| Compound | Space group | System | Method | Remark | Result |
|---|---|---|---|---|---|
| AcBrS | R-3m | - | r2SCAN+rVV10 | - | theoretical density 5.94 g/cm^3; energy above the convex hull of competing phases 18 meV per atom; cohesive energy 5.27 eV per atom |
| ReSi12W5 | P2/m | - | r2SCAN | - | bulk elastic modulus 235 GPa |
| C39Si41 | P-4 | - | r2SCAN | - | theoretical density 3.19 g/cm^3; energy above the convex hull of competing phases 44 meV per atom; cohesive energy 6.35 eV per atom |
| Cs4KTiWO3F9 | Pm | (110) surface | r2SCAN | perhaps lowered by a distortion | surface energy 0.21 J m-2 |